Calculated properties

With ωB97X-D3(BJ), we obtain for the TaH3(CH3O)2 + AlH3 → TaH4(CH3O) + AlH2(CH3O) ligand-exchange transition state in the gas phase (via the spin-singlet route) a d(Ta–O) of the breaking bond of 1.92 Å, a Mayer bond order (MBO) of the Ta–O bond being broken of 0.90, a d(Al–H) of the breaking bond of 1.71 Å, a Mayer bond order (MBO) of the Al–H bond being broken of 0.52, an incipient Ta–H bond distance of 1.98 Å and a MBO(Ta···H) for the bond being formed of 0.42.
Calculations on the second activated complex formed when an aqueous HF2⁻ ion cleaves the tantalum–oxygen bond of the Ta2O5 model compound TaO(OH)2-OTaO(OH)2 (6 further explicit waters, etchant at 1 mol/L, a path on which the metal first binds the new group; at this point: Ta-F forms and 2 H transfers) with B3LYP-D4/C-PCM yield a distance between the central Ta and the leaving O of 1.930 Å, a modulus of the imaginary frequency ωi of 68 1/cm, a Ta···F distance for the bond being formed of 3.203 Å and an angle of the bond being formed to the leaving-group bond of 72 degrees.
Calculations on the gas-phase reaction of Ta(N(CH3)2)5 with HCOOH to form Ta(N(CH3)2)4(HCOO) and HN(CH3)2 with ωB97X-D3(BJ) yield a distance between the newly bonded Ta and O atoms in the first product of 2.21 Å, a Ta–O Mayer bond order in the first product (new bond) of 0.93, a Hirshfeld stockholder charge on the first product's tantalum atom of 0.72 e, a r_H–N (new bond in product 2) of 1.01 Å and a Mayer bond order of the new H-N bond in the second product of 0.98.
With B3LYP-D4/C-PCM, we obtain for TS1 (TaO(OH)2-OTaO(OH)2 + H3PO4, Ta–O cleavage, Ta2O5 cluster model, aq.) (1 further explicit water, etchant at 1 mol/L, a path on which the metal first binds the new group; at this point: Ta-O forms) a distance between the central Ta and the leaving O of 1.917 Å, a modulus of the imaginary frequency ωi of 188 1/cm, a Ta···O distance for the bond being formed of 2.686 Å and an angle of the bond being formed to the leaving-group bond of 78 degrees.